DFT results

non-crystalline O66.67Zr33.33, Pt atom occupying a Zr site, mean over sites
functional: HSE06 hybrid DFT
remark: this method missed its lab check; a learned potential made the glass; only 1 of 6 sites gave a value
vertical defect level above Ev, charge state -2 to -3: 5.56 eV
EC − Et, vertical transition -2 → -3: -0.42 eV

non-crystalline O63.64La18.18Si18.18, B atom occupying a Si site, mean over sites
functional: HSE06 hybrid DFT
remark: this method missed its lab check; a learned potential made the glass; only 1 of 6 sites gave a value
vertical defect level above Ev, charge state -1 to 0: -0.14 eV
EC − Et, vertical transition -1 → 0: 6.30 eV